DFT results

Crystal & Space group & System & Theory & Remark & Result \\
\hline
2H-molybdenum disulfide & - & Nb_Mo-H_i complex, 2H polytype, at the measured lattice, charge 0, atom: S with 1 H at 1.36 Å, 2 Mo at 2.38 Å and 1 Nb at 2.42 Å, 1.4 Å from the defect & PBEsol ΔSCF on r2SCAN geometries & such values missed their lab check, which had only other elements & core-level S 2p binding-energy shift (relative to the perfect crystal) 1.40 eV \\
zincblende gallium arsenide & No. 216 & Cu_Ga-S_As complex, charge -1, atom: S with 1 Cu at 2.35 Å and 3 Ga at 2.42 Å, part of the defect & PBEsol ΔSCF on r2SCAN geometries & such values missed their lab check, which had only other elements; one k-point can split like atoms by about 0.3 eV & core-level S 2p binding-energy shift (relative to S on As's site at charge +1) -0.56 eV \\
wurtzite gallium nitride & No. 186 & P_N-S_N complex, charge +1, atom: S with 4 Ga at 2.23 to 2.27 Å, part of the defect & HSE06 ΔSCF on r2SCAN geometries & such values missed their lab check, which had only other elements & core-level S 2p binding-energy shift (relative to S on N's site at charge +1) -0.04 eV \\
2H-tungsten disulfide & - & Ta_W-V_W complex, 2H polytype, at the measured lattice, charge -1, atom: S with 1 W at 2.37 Å and 1 Ta at 2.40 Å, 2.4 Å from the defect & HSE06 ΔSCF on r2SCAN geometries & such values missed their lab check, which had only other elements & core-level S 2p binding-energy shift (relative to the perfect crystal) -1.91 eV \\